First-principles data

* MgZn5SiO8 in Immm, on the lattice of Zn5CdSiO8: DFT (r2SCAN) average distance from each atom to its closest neighbor 1.988 angstrom, Mg-site bond length averaged over the 6 nearest neighbours 2.161 angstrom
* Pb2LiCuS2F2 in P-4m2, tetragonal, -3.6% (001) biaxial strain, out-of-plane dimension fixed: hybrid DFT (HSE06) average distance from each atom to its closest neighbor 2.423 angstrom, smallest first-neighbour distance of fluorine 2.477 angstrom, maximum first-shell F–neighbour separation r_max 2.708 angstrom
* K4Au2PBi in Amm2, orthorhombic, uniaxially strained by +2% along [100], zero transverse strain: hybrid DFT (HSE06) average distance from each atom to its closest neighbor 2.950 angstrom, smallest first-neighbour distance of potassium 3.416 angstrom, maximum first-shell K–neighbour separation r_max 4.196 angstrom
* D023 MnPd3, -4.5% (001) biaxial strain, out-of-plane dimension fixed: DFT (r2SCAN) average distance from each atom to its closest neighbor 2.645 angstrom, smallest first-neighbour distance of manganese 2.645 angstrom, maximum first-shell Mn–neighbour separation r_max 2.717 angstrom
* GeO2 in P21/c, on the lattice of TiO2: hybrid DFT (HSE06) average distance from each atom to its closest neighbor 1.791 angstrom, Ge-site bond length averaged over the 7 nearest neighbours 2.047 angstrom
* orthorhombic tridymite (SiO2) in C222_1, orthorhombic, strained +3.6% in shear between [001] and [100]: hybrid DFT (HSE06) average distance from each atom to its closest neighbor 1.606 angstrom, smallest first-neighbour distance of oxygen 1.602 angstrom, maximum first-shell O–neighbour separation r_max 1.611 angstrom
* BaMnNiAs2 in I-4m2, tetragonal, 120° spiral spin structure: DFT-PBEsol average distance from each atom to its closest neighbor 2.571 angstrom
* TiPdGe in Pnma, orthorhombic, uniaxially strained by +1% along [001], zero transverse strain: DFT (r2SCAN) average distance from each atom to its closest neighbor 2.536 angstrom, smallest first-neighbour distance of titanium 2.661 angstrom, maximum first-shell Ti–neighbour separation r_max 3.418 angstrom
* TiSe in Pnma, orthorhombic, uniaxially strained by +1.6% along [001], zero transverse strain: DFT (r2SCAN) average distance from each atom to its closest neighbor 2.543 angstrom, smallest first-neighbour distance of selenium 2.543 angstrom, maximum first-shell Se–neighbour separation r_max 2.837 angstrom
* Rb2AuTlF6 in Fm-3m, cubic, cell parameters taken from Rb2AgTlF6: DFT (r2SCAN) average distance from each atom to its closest neighbor 2.410 angstrom
* V2Re7 in P-3m1, trigonal, -2.4% (0001) biaxial strain, out-of-plane dimension fixed: DFT (r2SCAN) average distance from each atom to its closest neighbor 2.575 angstrom, smallest first-neighbour distance of vanadium 2.572 angstrom, maximum first-shell V–neighbour separation r_max 2.664 angstrom
* NaSnCl3 in P1, triclinic, cell parameters taken from AgSnCl3: DFT-PBEsol average distance from each atom to its closest neighbor 2.634 angstrom, Na-site bond length averaged over the 5 nearest neighbours 2.716 angstrom
* Ni7GaAs2 in I4/mmm, tetragonal, +2% (001) biaxial strain, out-of-plane dimension fixed: DFT (r2SCAN) average distance from each atom to its closest neighbor 2.394 angstrom, smallest first-neighbour distance of gallium 2.525 angstrom, maximum first-shell Ga–neighbour separation r_max 2.620 angstrom
* Au6In5 in C2/m, monoclinic, uniaxially strained by -4.5% along [100], zero transverse strain: DFT (r2SCAN) average distance from each atom to its closest neighbor 2.689 angstrom, smallest first-neighbour distance of gold 2.682 angstrom, maximum first-shell Au–neighbour separation r_max 3.643 angstrom
* PbNbO3 in Pm-3m, on the lattice of PbTiO3: DFT (r2SCAN) average distance from each atom to its closest neighbor 2.133 angstrom, Nb-site bond length averaged over the 6 nearest neighbours 1.970 angstrom
* ZrB12 in Fm-3m, cubic: DFT-PBEsol (remark: doubtful) average distance from each atom to its closest neighbor 1.758 angstrom, a-axis length 7.364 angstrom, Zr-site bond length averaged over the 24 nearest neighbours 2.735 angstrom [lab value: a = 7.408 Å (cubic)]